Computed values

crystal & symmetry & system & experimental value & functional & remark & result \\
\hline
La2CoAg3Si4 & C222 & - & - & AM05 & not the ground state & net magnetic moment μ 0.10 Bohr magnetons per atom \\
CuInGa4Se8 & P-42m, No. 111 & - & - & PET-OMAD-S (machine-learned potential) & - & average volume per atom 23.9 Å^3/atom \\
In5As4Sb & R3m, No. 160 & - & - & SevenNet-0 (machine-learned potential) & without LO-TO splitting & ω_max(Γ) 193 1/cm \\
Pt2Au & P-3m1, No. 164 & - & - & HSE06 hybrid DFT & - & calculated energy gap 0.00 eV \\
SnGe3C2 & P3m1, No. 156 & at 5 GPa & - & HSE06 hybrid DFT & - & average DOS within approximately ±0.2 eV of the Fermi level 0.124 states/eV per atom \\
InAl2GaAs2Sb2 & Pm, No. 6 & +0.75% biaxial strain in the (010) plane & - & MS0 & - & average volume per atom 27.7 Å^3/atom \\
Cu3SbS4 & P-43m, No. 215 & - & Cu3SbS4 (I-42m): formation enthalpy -200 kJ/mol (298 K, EMF) & LDA+SOC & doubtful: it includes the strain energy of another functional's geometry & ΔH_f -0.32 eV per atom \\
SrPdAs & P63/mmc & - & - & DFT-LDA & - & ΔH_f -0.98 eV per atom \\
Sr4BaS5 & I4/mmm, No. 139 & - & - & GW (G0W0@PBEsol) & - & calculated direct gap E_g,dir 3.752 eV \\
Ni3Sn4 & C2/m, No. 12 & at 20 GPa & - & r2SCAN meta-GGA & - & wavenumber of the lowest-lying optical phonon at the Brillouin zone centre (negative if imaginary) 114.2 1/cm \\
tetragonal copper nitroprusside (FeCuC5N6O) & - & +2.4% biaxial strain in the (001) plane & - & r2SCAN meta-GGA & - & maximum local spin moment 0.747 μ_B; strain-induced change in total energy 11.29 meV per atom; average in-plane stress (tensile positive) 3.603 GPa \\
Mo3C & Immm, No. 71 & - & - & HSE06 hybrid DFT & doubtful: it includes the strain energy of another functional's geometry & ΔH_f 0.05 eV per atom \\